With PBEsol ΔSCF on r2SCAN geometries, we obtain for a Pt atom (bonded to 1 O at 2.00 Å and 9 Pt at 2.61 to 2.99 Å; bonded to the added O; 2.3 Å into the electrode from the electrode's outer plane) at interstitial O (2.9 Å into the electrode from the electrode's outer plane) in a stack of pair of Pt(111) electrodes separated by amorphous HfO2 (remark: atoms' shifts narrowly missed their lab check; one small model of the interface; the stack has a lower, rebuilt form; includes a wider rearrangement of the stack) a shift in the platinum 4f binding energy from its average in the interior of the electrode in the structure without the defect of 0.40 eV, a Pt 4f binding energy shift due to initial-state effects, relative to the line averaged over the electrode interior before the defect is introduced of 0.29 eV and a screening contribution to the Pt 4f binding-energy shift, referenced to the average inside the electrode of the defect-free stack of 0.11 eV.